DFT results

r2SCAN+rVV10 predicts that initially bare Cu(110), after adsorbing 8.4 S per nm² (0.72 nm² cell) (remark: a rebuilt layer, which a real surface needn't reach; from a provisional projection) has a mean ICOHP per S–Cu bond, added S with 4 Cu neighbours of -2.03 eV and an average S–Cu ICOBI of added S atoms coordinated to 4 Cu of 0.29.